{"compound": "CuNb₁₃O₃₃", "space_group": "C2/m, #12", "system": "native Cu interstitial (Cuᵢ)", "method": "HSE06", "remark": "By its imaginary polar vibration the perfect crystal would distort at 0 K, and these numbers are for the undistorted form", "ε(+3/+2) − Ev [eV]": 0.27, "Ec − ε(+3/+2) [eV]": 1.71}
{"compound": "Ti₈S₃ (100) surface", "space_group": "C2/m, #12", "system": "Ti termination above Ti and Ti and, on the other side, 2 S termination above Ti", "method": "r²SCAN", "average surface energy [J m-2]": 1.74, "directionally averaged mean tensile surface stress f [N/m]": 1.3}
{"compound": "Ca₂SiF₈ (110) surface", "space_group": "C2/m, #12", "system": "F termination above F and Si, from the bulk band edges", "method": "HSE06", "electron affinity χ [eV]": 1.9}
{"compound": "Bi₂Te₃ (dibismuth tritelluride)", "space_group": "Fmm2, #42", "method": "HSE06", "calculated bandgap in the monolayer limit [eV]": 1.34}
{"compound": "AuPSe", "space_group": "Pca2₁, #29", "method": "r²SCAN+rVV10", "electron affinity of an isolated layer [eV]": 4.12, "monolayer thickness excluding van der Waals radii [angstrom]": 1.66, "center-to-center distance between adjacent layers in the bulk [angstrom]": 3.98, "closest atomic contact between neighboring layers [angstrom]": 3.33}
{"compound": "CdZnGe₂P₄", "space_group": "I4̄, #82", "system": "C incorporated on the P sublattice (CP), in the growth that favours it most", "method": "r²SCAN with HSE06 band edges", "defect formation energy at mid-gap [eV]": 2.13}
{"compound": "wurtzite-stannite Cu₂MnSiS₄ (010) surface", "system": "2 S termination above 2 Cu, from the bulk band edges", "method": "r²SCAN", "IP [eV]": 5.3}
{"compound": "PrY₃S₆ (100) surface", "space_group": "P2₁/m, #11", "system": "S termination above Y and, on the other side, S termination above Y and S", "method": "r²SCAN", "average surface energy [J m-2]": 0.82, "directionally averaged mean tensile surface stress f [N/m]": 0.1}
{"compound": "Y4C2Se", "space_group": "R-3m", "method": "r²SCAN+rVV10", "net magnetic moment of the monolayer [μB per formula unit]": 1.58, "monolayer thickness excluding van der Waals radii [angstrom]": 9.15, "strain ε of the layer when freed from the bulk [%]": 0.0, "center-to-center distance between adjacent layers in the bulk [angstrom]": 12.81, "closest atomic contact between neighboring layers [angstrom]": 4.20}
{"compound": "monoclinic hafnium(IV) oxide", "space_group": "P2₁/c, #14", "system": "Nb–Sc complex (NbHf–ScHf)", "method": "PBE0", "ε(+1/0) − Ev [eV]": 0.74, "ε(0/−1) − Ev [eV]": 4.38, "ε(−1/−2) − Ev [eV]": 5.12}
{"compound": "hexagonal germanium(IV) oxide", "system": "Hf–P complex (HfGe–PGe)", "method": "PBE0", "binding energy for (Hf_Ge–P_Ge)• formed from Hf_Ge× + P_Ge• (isolated defects minus complex) [eV]": 0.36}
{"compound": "Li₃AlF₆ (lithium aluminum hexafluoride)", "space_group": "Pna2₁, #33", "system": "missing F atom (VF), site 4a at 0.03 0.1 0.64", "method": "r²SCAN with HSE06 band edges", "zero-phonon line (ZPL) for hole capture at q = 0 [eV]": 7.52, "Franck–Condon shift for hole capture at charge 0 [eV]": 2.75, "mean phonon energy of the q → q + 1 hole-capture transition with q = 0 [meV]": 59, "HR factor S, lower limit (h⁺ capture, charge state 0)": 46.7, "classical barrier for nonradiative hole capture in charge state 0 [eV]": 2.07, "vertical emission energy for radiative hole capture by the 0 state [eV]": 4.77}
{"compound": "In2Se3", "space_group": "Cc", "system": "Se vacancy, site 4a at 0.12 0.42 0.35", "method": "DD-RSH-CAM", "ε(+2/0) − Ev [eV]": 0.27, "Ec − ε(+2/0) [eV]": 1.55}
{"compound": "RuPSe", "space_group": "P21/c", "system": "(010) surface, ending in PSe over Ru, from the bulk band edges", "method": "HSE06", "IP [eV]": 5.3}
{"compound": "zincblende SiGe", "space_group": "F4̄3m, #216", "system": "Sb–H complex (Sb_Si–Hᵢ), an ordered alloy", "method": "HSE06", "remark": "Sb_Si–H_i(0) can rearrange into a lower defect; Sb_Si–H_i can rearrange into a lower defect; shallow levels aren't counted", "lowest charge at which the defect is stable [e]": 0}
{"compound": "BaSi₄O₉", "space_group": "P6̄c2, #188", "system": "pair of Ba_Si and Si_Ba antisite defects, charge: 0", "method": "r²SCAN", "remark": "ends as another defect, in which an exchanged atom lies far from the site that it was given", "formation energy of a close antisite pair [eV]": 8.22}
{"compound": "Cu₂ZnGeTeS₃ (201̄) surface", "space_group": "Cm, #8", "system": "Cu₂TeS termination above Zn, from the bulk band edges", "method": "HSE06", "IP [eV]": 5.7}
{"compound": "KNa₂YSi₆O₁₅", "space_group": "Imma, #74", "system": "Zr incorporated on the Y sublattice (ZrY)", "method": "r²SCAN with HSE06 band edges", "remark": "further charges may be stable", "unpaired electron count at charge +1": 0.00, "unpaired electron count at charge 0": 1}
{"compound": "Ba₃V₂Se₈ (0001) surface", "space_group": "R3̄m, #166", "system": "Ba termination above 3 Se, from the bulk band edges", "method": "r²SCAN+rVV10", "electron affinity χ [eV]": 3.0}
{"compound": "CsCdAsSe₃", "space_group": "P2₁/c, #14", "system": "F incorporated on the Se sublattice (FSe), site 4e at 0.21 0.11 0.47", "method": "HSE06", "remark": "further charges may be stable", "ε(+1/−1) − Ev [eV]": 1.67, "Ec − ε(+1/−1) [eV]": 1.16}
{"compound": "Na₂CeI₆", "space_group": "R3̄, #148", "method": "r²SCAN+rVV10", "exfoliation energy per unit area [meV/Å²]": 11.0, "energy cost per atom of exfoliating a layer [meV/atom]": 63, "ionisation energy of the monolayer [eV]": 7.03}
{"compound": "MAX-phase Ti₂GaC", "system": "dilute Au dopant", "method": "r²SCAN", "remark": "it replaces Ga", "solution energy at the solubility limit [eV]": 0.44, "ΔV on adding the solute [Å³ per solute atom]": 0.6}
{"compound": "LuV₂O₆", "space_group": "P1̄, #2", "method": "r²SCAN+U", "formation energy [eV per atom]": -2.9}
{"compound": "beta-Ga2O3", "space_group": "C2/m", "system": "Cr on Ga's site, site 4i at 0.34 0 0.19", "method": "HSE06", "ε(+1/0) − Ev [eV]": 1.22, "Ec − ε(+1/0) [eV]": 2.99}
{"compound": "Ba2ZrS4", "space_group": "I4/mmm", "system": "Al on Zr's site", "method": "HSE06", "remark": "further charges may be stable; The perfect crystal gains by a distortion that a defect or a carrier set off in another calculation, so it is probably unstable at 0 K, and these numbers are for the undistorted form", "ε(+2/0) − Ev [eV]": 0.11, "Ec − ε(+2/0) [eV]": 1.25, "ε(0/−1) − Ev [eV]": 0.38, "Ec − ε(0/−1) [eV]": 0.98}
{"compound": "Pb₉O₄Br₁₀ (110) surface", "space_group": "P4/n, #85", "system": "a half-occupied layer of PbBr termination above Br, from the bulk band edges", "method": "r²SCAN+rVV10", "IP [eV]": 6.7}
{"compound": "zincblende indium monophosphide", "space_group": "F4̄3m, #216", "system": "Cd–S complex (CdIn–SP)", "method": "r²SCAN", "binding energy for (Cd_In–S_P)× formed from Cd_In′ + S_P• (isolated defects minus complex) [eV]": 0.51}
{"compound": "Co₃CrO₈", "space_group": "C2/m, #12", "method": "r²SCAN+U+rVV10", "net spin moment [μ_B/atom]": 0.2}
{"compound": "C₆H₅Br₃Se (021) surface", "space_group": "C2/c, #15", "system": "H (out of HBr) termination above a half-occupied layer of C₂H₂Br₂, H, C, C, Br (out of HBr) and H, from the bulk band edges", "method": "HSE06", "IP [eV]": 6.9}
{"compound": "fresnoite (Ba₂TiSi₂O₈)", "system": "neutral missing Si atom (VSi), Si-rich", "method": "r²SCAN", "formation energy [eV]": 12.2}
{"compound": "rutile tin(IV) oxide", "system": "N–Nb complex (NO–NbSn)", "method": "HSE06", "metastable ε(+2/+1) − Ev [eV]": 0.54, "metastable Ec − ε(+2/+1) [eV]": 2.30}
{"compound": "KAsF6", "space_group": "R-3m", "system": "Ge on As's site, in the growth that favours it most", "method": "r²SCAN with HSE06 band edges", "remark": "further charges may be stable", "defect formation energy at mid-gap [eV]": -0.02}